Calculated properties

Task: estimate the r2SCAN+rVV10 result for hexagonal GST (P-3m1).
Answer: mean surface energy of the equilibrium morphology 0.27 J/m2, area fraction of the dominant facet family in the Wulff shape 50 %, degree of flatness of the equilibrium particle shape 2.12, elongation of the equilibrium morphology 1, Wulff shape sphericity Ψ 0.82 and formation energy at a particle size of 5 nm -0.010 eV/atom

Task: estimate the r2SCAN+rVV10 result for KBaMn3As3 (P4/nmm).
Answer: mean surface energy of the equilibrium morphology 0.43 J/m2, area fraction of the dominant facet family in the Wulff shape 70 %, degree of flatness of the equilibrium particle shape 4.6, elongation of the equilibrium morphology 1, Wulff shape sphericity Ψ 0.63 and formation energy at a particle size of 5 nm -0.755 eV/atom

Q: What does DFT (r2SCAN) give for trigonal calcium gold carbide (Ca2AuC6) (P-3m1)?
A: The mean surface energy of the equilibrium morphology is 0.78 J/m2, the area fraction of the dominant facet family in the Wulff shape is 55 %, the degree of flatness of the equilibrium particle shape is 4.07, the elongation of the equilibrium morphology is 1, the Wulff shape sphericity Ψ is 0.69 and the formation energy at a particle size of 5 nm is -0.127 eV/atom.

Task: estimate the DFT (r2SCAN) result for monoclinic S6SbSc3 (C2/m).
Answer: mean surface energy of the equilibrium morphology 0.35 J/m2, area fraction of the dominant facet family in the Wulff shape 36 %, degree of flatness of the equilibrium particle shape 1.79, elongation of the equilibrium morphology 1.04, Wulff shape sphericity Ψ 0.81 and formation energy at a particle size of 5 nm -1.605 eV/atom

Q: What does DFT (r2SCAN) give for monoclinic Hf2RbS6Sb (C2/m)?
A: The mean surface energy of the equilibrium morphology is 0.29 J/m2, the area fraction of the dominant facet family in the Wulff shape is 44 %, the degree of flatness of the equilibrium particle shape is 1.95, the elongation of the equilibrium morphology is 1.05, the Wulff shape sphericity Ψ is 0.84 and the formation energy at a particle size of 5 nm is -1.377 eV/atom.

Task: estimate the DFT (r2SCAN) result for LaBC7 (Cmcm).
Answer: mean surface energy of the equilibrium morphology 1.25 J/m2, area fraction of the dominant facet family in the Wulff shape 43 %, degree of flatness of the equilibrium particle shape 2.95, elongation of the equilibrium morphology 1.01, Wulff shape sphericity Ψ 0.77 and formation energy at a particle size of 5 nm 0.004 eV/atom

Task: estimate the DFT (r2SCAN) result for tetragonal CuNi17Se2Sn4Te2 (P4mm).
Answer: mean surface energy of the equilibrium morphology 0.51 J/m2, area fraction of the dominant facet family in the Wulff shape 75 %, degree of flatness of the equilibrium particle shape 5.71, elongation of the equilibrium morphology 1 and formation energy at a particle size of 5 nm -0.058 eV/atom

Q: What does DFT (r2SCAN) give for monoclinic Ac-Ni-Pd-In compound Ac5Ni2Pd2In (P2/m) (remark: with most of the surface rearranged)?
A: The mean surface energy of the equilibrium morphology is 0.76 J/m2, the area fraction of the dominant facet family in the Wulff shape is 32 %, the degree of flatness of the equilibrium particle shape is 1.08, the elongation of the equilibrium morphology is 1.04, the Wulff shape sphericity Ψ is 0.93 and the formation energy at a particle size of 5 nm is -0.316 eV/atom.

Q: What does r2SCAN+rVV10 give for monoclinic cesium bismuth tantalum oxide (Cs3Bi2Ta3O12) (C2/m)?
A: The mean surface energy of the equilibrium morphology is 0.28 J/m2, the area fraction of the dominant facet family in the Wulff shape is 69 %, the degree of flatness of the equilibrium particle shape is 3.94, the elongation of the equilibrium morphology is 1.2, the Wulff shape sphericity Ψ is 0.63 and the formation energy at a particle size of 5 nm is -2.384 eV/atom.

Q: What does DFT (r2SCAN) give for trigonal cesium hafnium zirconium nitride (CsHf6Zr3N12) (P31m)?
A: The mean surface energy of the equilibrium morphology is 0.57 J/m2, the area fraction of the dominant facet family in the Wulff shape is 73 %, the degree of flatness of the equilibrium particle shape is 5.95, the elongation of the equilibrium morphology is 1 and the formation energy at a particle size of 5 nm is -1.595 eV/atom.

Task: estimate the DFT (r2SCAN) result for rhombohedral sodium yttrium carbide (NaY11C6) (R-3m).
Answer: mean surface energy of the equilibrium morphology 0.67 J/m2, area fraction of the dominant facet family in the Wulff shape 61 %, degree of flatness of the equilibrium particle shape 2.9, elongation of the equilibrium morphology 1, Wulff shape sphericity Ψ 0.73 and formation energy at a particle size of 5 nm -0.172 eV/atom

Q: What does DFT (r2SCAN) give for monoclinic bismuth dioxide (C2/c)?
A: The mean surface energy of the equilibrium morphology is 0.57 J/m2, the area fraction of the dominant facet family in the Wulff shape is 30 %, the degree of flatness of the equilibrium particle shape is 1.42, the elongation of the equilibrium morphology is 1.07, the Wulff shape sphericity Ψ is 0.89 and the formation energy at a particle size of 5 nm is -0.985 eV/atom.

Task: estimate the DFT (r2SCAN) result for orthorhombic sodium tungstate (Fddd).
Answer: mean surface energy of the equilibrium morphology 0.20 J/m2, area fraction of the dominant facet family in the Wulff shape 48 %, degree of flatness of the equilibrium particle shape 1.74, elongation of the equilibrium morphology 1.35, Wulff shape sphericity Ψ 0.83 and formation energy at a particle size of 5 nm -2.265 eV/atom

Task: estimate the r2SCAN+rVV10 result for tetragonal Ge7Hf6Se7 (I4/mmm).
Answer: mean surface energy of the equilibrium morphology 0.71 J/m2, area fraction of the dominant facet family in the Wulff shape 56 %, degree of flatness of the equilibrium particle shape 2.97, elongation of the equilibrium morphology 1, Wulff shape sphericity Ψ 0.76 and formation energy at a particle size of 5 nm -0.827 eV/atom

Q: What does DFT (r2SCAN) give for tetragonal Na-Li-Sc-Co compound NaLi2Sc5Co4 (P4/mmm)?
A: The mean surface energy of the equilibrium morphology is 0.64 J/m2, the area fraction of the dominant facet family in the Wulff shape is 66 %, the degree of flatness of the equilibrium particle shape is 3.65, the elongation of the equilibrium morphology is 1, the Wulff shape sphericity Ψ is 0.69 and the formation energy at a particle size of 5 nm is -0.052 eV/atom.

Task: estimate the DFT (r2SCAN) result for orthorhombic tantalum sulfide (Ta2S) (Pbcm).
Answer: mean surface energy of the equilibrium morphology 1.03 J/m2, area fraction of the dominant facet family in the Wulff shape 46 %, degree of flatness of the equilibrium particle shape 1.47, elongation of the equilibrium morphology 1.61, Wulff shape sphericity Ψ 0.79 and formation energy at a particle size of 5 nm -0.537 eV/atom

Q: What does DFT (r2SCAN) give for trigonal B8Hf3Hg2NPbSc3 (P3m1)?
A: The mean surface energy of the equilibrium morphology is 0.80 J/m2, the area fraction of the dominant facet family in the Wulff shape is 74 %, the degree of flatness of the equilibrium particle shape is 5.92, the elongation of the equilibrium morphology is 1, the Wulff shape sphericity Ψ is 0.58 and the formation energy at a particle size of 5 nm is -0.780 eV/atom.

Q: What does r2SCAN+rVV10 give for KSc5Hf2Se12 (C2/m)?
A: The mean surface energy of the equilibrium morphology is 0.42 J/m2, the area fraction of the dominant facet family in the Wulff shape is 52 %, the degree of flatness of the equilibrium particle shape is 2.28, the elongation of the equilibrium morphology is 1.11, the Wulff shape sphericity Ψ is 0.79 and the formation energy at a particle size of 5 nm is -1.722 eV/atom.

Q: What does DFT (r2SCAN) give for tetragonal hafnium antimonide (Hf2Sb) (I4/mmm)?
A: The mean surface energy of the equilibrium morphology is 1.35 J/m2, the area fraction of the dominant facet family in the Wulff shape is 51 %, the degree of flatness of the equilibrium particle shape is 1.13, the elongation of the equilibrium morphology is 1, the Wulff shape sphericity Ψ is 0.93 and the formation energy at a particle size of 5 nm is -0.260 eV/atom.

Q: What does DFT (r2SCAN) give for trigonal B8FNSc6 (P3m1)?
A: The mean surface energy of the equilibrium morphology is 1.05 J/m2, the area fraction of the dominant facet family in the Wulff shape is 70 %, the degree of flatness of the equilibrium particle shape is 4.68, the elongation of the equilibrium morphology is 1, the Wulff shape sphericity Ψ is 0.64 and the formation energy at a particle size of 5 nm is -1.139 eV/atom.

Task: estimate the DFT (r2SCAN) result for orthorhombic strontium niobium oxide (SrNbO3) (Cmcm).
Answer: mean surface energy of the equilibrium morphology 1.10 J/m2, area fraction of the dominant facet family in the Wulff shape 36 %, degree of flatness of the equilibrium particle shape 1.44, elongation of the equilibrium morphology 1.04, Wulff shape sphericity Ψ 0.87 and formation energy at a particle size of 5 nm -2.943 eV/atom

Q: What does DFT (r2SCAN) give for anatase hafnium oxide?
A: The mean surface energy of the equilibrium morphology is 1.14 J/m2, the area fraction of the dominant facet family in the Wulff shape is 82 %, the degree of flatness of the equilibrium particle shape is 1, the elongation of the equilibrium morphology is 1.26, the Wulff shape sphericity Ψ is 0.88 and the formation energy at a particle size of 5 nm is -3.632 eV/atom.

Task: estimate the r2SCAN+rVV10 result for cubic mercury zinc telluride (Hg3ZnTe4) (P-43m).
Answer: mean surface energy of the equilibrium morphology 0.28 J/m2, area fraction of the dominant facet family in the Wulff shape 53 %, degree of flatness of the equilibrium particle shape 1, elongation of the equilibrium morphology 1, Wulff shape sphericity Ψ 0.92 and formation energy at a particle size of 5 nm -0.173 eV/atom

Q: What does DFT (r2SCAN) give for CsDyRh4Ge4 (P4/mmm)?
A: The mean surface energy of the equilibrium morphology is 0.66 J/m2, the area fraction of the dominant facet family in the Wulff shape is 60 %, the degree of flatness of the equilibrium particle shape is 3.1, the elongation of the equilibrium morphology is 1, the Wulff shape sphericity Ψ is 0.75 and the formation energy at a particle size of 5 nm is -0.574 eV/atom.